Within ωB97M-V without VV10//ωB97X-D3(BJ), gaseous SeH(OEt) (name: ethoxohydridoselenium) (remark: not checked against measurements) is found to have a rotationally averaged electronic polarisability in the static limit of 9.04 Å^3.
the gas-phase electron-impact dissociative ionization SeHI + e⁻ → H⁺ + SeI + 2e⁻ was studied in ωB97M-V//ωB97X-D3(BJ) (remark: not checked against measurements), where its reaction threshold energy from thermochemistry at 0 K equals 16.38 eV.